Computed values

Ba2Ir3O9 in I23, #197, single zinc impurity atom by r2SCAN (remark: it replaces Ir; with a chemical potential of -0.7 eV for the replaced atom) → dissolution energy from the elemental solute -0.76 eV
Zn2SiO4 (21-31) in R-3, #148, top layer Zn, then Zn and 3 O, from the bulk band edges by HSE06 → ionization potential 8.47 eV
ZnS in P3m1, #156, Cu_Zn center, Wyck. 1b, frac. coords. 1/3 2/3 0.75 by r²SCAN with HSE06 band edges (remark: further charges may be stable) → unpaired electron count at charge 0 1, unpaired electron count at charge -1 0.00
Ba2BiInS5 in Cmc21, #36, Eu_Bi center by r²SCAN+rVV10 with HSE06 band edges → (0/1-) acceptor level above the valence band 1.23 eV, (0/1-) acceptor level below the conduction band 1.04 eV
AgCuIn2Se4 in I-4, (101) surface, ending in Ag over Se, from the bulk band edges by HSE06 → ionization potential 5.67 eV
Zr5C4 (0001) in R-3m, #166, top layer Zr, then C by r2SCAN → WF 3.66 eV
theta-Al2O3, F_O–F_O center by HSE06 → (2+/0) transition level above the valence band 5.30 eV, (2+/0) transition level below the conduction band 1.27 eV, (0/1-) acceptor level above the valence band 6.16 eV, (0/1-) acceptor level below the conduction band 0.41 eV, (1-/2-) double acceptor level above the valence band 6.46 eV, (1-/2-) double acceptor level below the conduction band 0.11 eV
Cu in Fm-3m, #225, neutral V_Cu center, μ_Cu at the Cu-rich limit by r2SCAN → energy of formation 1.16 eV [lab value: Cu (Fm-3m): vacancy formation energy 1.15 eV]